{"compound": "an O vacancy with added N near the interface of amorphous HfO2 on monolayer WS2", "system": "1.1 Å into the amorphous HfO2 from interface 1", "method": "HSE06+D3(BJ)", "remark": "one site in one model; this method missed its lab check", "ε(+1/-1) − E_VBM (monolayer WS2) [eV]": 1.65}